Relaxed structures from a DFT study of the aqueous cleavage of the In-P bond of In(OH)2(H2O)-PH2 (a cluster model of InP) by acetic acid; 3 further explicit waters

They can include metastable forms and fragments. Learned potentials proposed many of the starting structures.

The products' complex (2 C, 16 H, 1 In, 8 O and 1 P atoms, singlet), relaxed in B3LYP-D4 in a continuum of water:
28
pbc="F F F"
O -1.182 1.201 -1.14
In 0.281 0.035 -0.216
O 1.281 0.982 1.354
O 1.831 0.691 -1.781
P -2.345 2.586 2.431
O 1.489 -1.894 -0.012
C 0.844 -2.469 -0.947
C 1.134 -3.896 -1.307
O -0.071 -1.82 -1.544
O 0.024 -0.079 3.433
O -1.19 -0.982 1.235
O 0.183 2.31 -3.115
H -1.592 1.786 -0.484
H 1.114 1.936 1.319
H 1.367 1.321 -2.404
H 2.16 -0.04 -2.329
H -2.922 1.456 1.793
H -2.985 3.531 1.585
H -2.078 -0.597 1.158
H 2.187 -4.14 -1.118
H 0.511 -4.538 -0.662
H 0.868 -4.098 -2.353
H 0.6 -0.723 3.872
H 0.6 0.376 2.747
H -0.871 -0.749 2.154
H -1.146 2.544 1.673
H -0.44 2.018 -2.383
H 0.347 3.253 -2.958

The reactants' complex (2 C, 16 H, 1 In, 8 O and 1 P atoms, singlet), relaxed in B3LYP-D4 in a continuum of water:
28
pbc="F F F"
O -1.316 0.038 -0.102
In -0.108 -1.622 0.683
O 0.178 -2.977 -0.874
O 1.712 -0.513 -0.164
P 0.437 -1.583 3.124
O -0.497 2.285 0.868
C 0.701 2.702 0.837
C 0.962 4.121 1.308
O 1.682 2.024 0.412
O -1.088 0.217 -2.776
O -2.314 -2.615 0.825
O 1.094 -1.392 -2.745
H -1.271 0.101 -1.098
H -0.635 -3.475 -1.043
H 1.646 0.479 0.028
H 1.708 -0.621 -1.14
H 0.899 -0.239 3.056
H -0.888 -1.215 3.487
H -0.952 0.922 0.256
H 2.01 4.258 1.61
H 0.755 4.805 0.467
H 0.289 4.394 2.132
H -1.819 -0.206 -3.252
H -0.307 -0.375 -2.918
H -2.292 -3.488 1.25
H -2.91 -2.082 1.378
H 1.583 -1.823 -3.462
H 0.74 -2.12 -2.147
